DFT results

transition-state theory on rev-vdW-DF2//r2SCAN+rVV10 predicts that the reaction Ru(dmpd)* + H2 → RuH* + Hdmpd on amorphous SiO2 with 4.1 OH per nm², carrying the product of O-H* + Ru(dmpd)2 → O-Ru(dmpd)* + Hdmpd (1.45 nm² cell, gas at 10 Pa) (remark: not checked against measurements; a spin crossing wasn't calculated; one patch of a glass that a learned potential made; the precursor's own reaction is doubtful; the product can fall back, so it assumes a further step that takes 1 s; the slab has a lower form) has a log10 of the site-normalised net rate (s⁻¹) at 150 °C, parallel reactions not considered of -9.1, a log10 of the site-normalised net rate (s⁻¹) at 250 °C, parallel reactions not considered of -9.4, a log10 of the site-normalised net rate (s⁻¹) at 350 °C, parallel reactions not considered of -9.6 and a log10 of the site-normalised net rate (s⁻¹) at 450 °C, parallel reactions not considered of -9.6.
transition-state theory on r2SCAN+rVV10 predicts that the reaction N-H* + Hf(MeCp)2Me(OMe) → N-Hf(MeCp)2(OMe)* + CH4 (Hf(MeCp)2Me(OMe) = methoxo(methyl)bis(methylcyclopentadienyl)hafnium) at a full inhibitor layer of butanal (bound by butanal → C4H8O*; 0.9 per nm²) on a-Si₃N₄ with 4.3 NH₂/nm² and 4.3 NH/nm² (1.16 nm² cell, gas at 10 Pa) (remark: not checked against measurements; its edge-sharing tetrahedra may be unusually reactive; one patch of a glass that a learned potential made; the slab has a lower form; with estimated vibrations) has a log10 of the site-normalised net rate (s⁻¹) at 150 °C, parallel reactions not considered of -3.6, a log10 of the site-normalised net rate (s⁻¹) at 250 °C, parallel reactions not considered of -3.7 and a log10 of the site-normalised net rate (s⁻¹) at 350 °C, parallel reactions not considered of -3.8.
transition-state theory on r2SCAN+rVV10 gives the reaction Hf(NMe2)4 → C8H23HfN4* + H* (by C-H scission; Hf(NMe2)4 = tetrakis(dimethylamido)hafnium) at a full inhibitor layer of pyridine (bound by pyridine → C5H4N* + ½ H2; 4.7 per nm²), less one molecule per cell, on bare W(110) (1.48 nm² cell, gas at 10 Pa) (remark: not checked against measurements; assumes that the H is carried off; the inhibitors move aside, over an unknown barrier; with estimated vibrations) a log10 of the site-normalised net rate (s⁻¹) at 150 °C, parallel reactions not considered of -7.2, a log10 of the site-normalised net rate (s⁻¹) at 250 °C, parallel reactions not considered of -7.2 and a log10 of the site-normalised net rate (s⁻¹) at 350 °C, parallel reactions not considered of -7.1.
transition-state theory on ωB97M-V//r2SCAN+rVV10 predicts that the reaction OH* + AcOH → OAc* + H2O (AcOH = acetic acid) on amorphous Al2O3 with 7.2 OH per nm² (1.11 nm² cell, gas at 10 Pa) (remark: r2SCAN+rVV10 missed its lab check on sticking probabilities; includes a surface proton's move; one patch of a glass that a learned potential made; other bonds change too; the slab has a lower form; with estimated vibrations) has a log10 of the site-normalised net rate (s⁻¹) at 150 °C, parallel reactions not considered of 4.5, a log10 of the site-normalised net rate (s⁻¹) at 250 °C, parallel reactions not considered of 4.5, a log10 of the site-normalised net rate (s⁻¹) at 350 °C, parallel reactions not considered of 4.4 and a log10 of the site-normalised net rate (s⁻¹) at 450 °C, parallel reactions not considered of 4.2.
transition-state theory on HSE06-D3(BJ)//r2SCAN+rVV10 predicts that the reaction O-H* + HfI4 → O-HfI3* + HI at a full inhibitor layer of acetylacetone (enol) (bound by Hacac + OH* → C5H7O2* + H2O; 3.3 per nm²) on non-crystalline HfO₂ with 6.7 surface OH groups per square nanometer (1.19 nm² cell, gas at 10 Pa) (remark: not checked against measurements; a surface atom is drawn up, over an unknown barrier; an unconfirmed saddle; one patch of a glass that a learned potential made; with estimated vibrations) has a log10 of the site-normalised net rate (s⁻¹) at 150 °C, parallel reactions not considered of -4.5, a log10 of the site-normalised net rate (s⁻¹) at 250 °C, parallel reactions not considered of -3.9 and a log10 of the site-normalised net rate (s⁻¹) at 350 °C, parallel reactions not considered of -3.5.
transition-state theory on rev-vdW-DF2//r2SCAN+rVV10 gives the reaction HfCp(OMe)3 → C8H13HfO3* + H* (by C-H scission; HfCp(OMe)3 = (cyclopentadienyl)trimethoxohafnium) at a full inhibitor layer of (dimethylamino)trimethylsilane (bound by SiMe3(NMe2) → SiC5H14N* + ½ H2; 1.9 per nm²), less one molecule per cell, on clean (0001) surface of ruthenium (1.57 nm² cell, gas at 10 Pa) (remark: not checked against measurements; an unconfirmed saddle; assumes that the H is carried off; with estimated vibrations) a log10 of the site-normalised net rate (s⁻¹) at 150 °C, parallel reactions not considered of 4.1, a log10 of the site-normalised net rate (s⁻¹) at 250 °C, parallel reactions not considered of 4.1 and a log10 of the site-normalised net rate (s⁻¹) at 350 °C, parallel reactions not considered of 4.1.